1. Mg2TiNbO5N (P-1): HSE06 calculated E_g (direct) 4.28 eV, calculated E_g (with SOC) 4.27 eV
2. orthorhombic Co₂MnSi(110) surface (#63): r²SCAN surface energy σ 2.36 J/m2
3. Ba3Zn3N4 (C2/m): r²SCAN calculated density 5.97 g/cm3, energy relative to competing phases 143 meV/atom, cohesive energy (E_coh) 3.37 eV/atom
4. MoSn3As6 (R-3m): r²SCAN+rVV10 total magnetic moment per atom 0.00 Bohr magnetons per atom
5. triclinic Mo₂NaO₁₅P₃RhTl (#1): r²SCAN+U max. atomic moment 0.79 μ_B, spontaneous magnetization 0.00 T, energy of the lowest non-ferromagnetic order relative to the ferromagnetic state -42.6 meV per magnetic atom
6. monoclinic Fe₂Ga₂Te₅ (#5): r²SCAN+rVV10 max. atomic moment 3.31 μ_B, spontaneous magnetization 0.00 T, energy of the lowest non-ferromagnetic order relative to the ferromagnetic state -116 meV per magnetic atom
7. Mo3N4 (C2/m): r²SCAN+rVV10 calculated density 8.04 g/cm3, energy relative to competing phases 7 meV/atom, cohesive energy (E_coh) 5.93 eV/atom, N(E_F) 0.08 per eV per atom
8. trigonal DyF₆K₃ (#156): r²SCAN calculated density 3.14 g/cm3, energy relative to competing phases 148 meV/atom
9. tetragonal AgCaF₅Sr (#129): r²SCAN calculated E_g (direct) 0.38 eV
10. Cu8ZnBe3O16 (P-4m2): r²SCAN calculated density 5.62 g/cm3, energy relative to competing phases 92 meV/atom, cohesive energy (E_coh) 4.31 eV/atom
11. monoclinic O₆TiV₂ (#12): r²SCAN+U (remark: the magnetic order is undecided) max. atomic moment 0.86 μ_B, spontaneous magnetization 0.22 T, energy of the lowest non-ferromagnetic order relative to the ferromagnetic state 1 meV per magnetic atom
12. monoclinic Cu₂Mg₃O₅ (#12): r²SCAN+U enthalpy of formation -2.12 eV/atom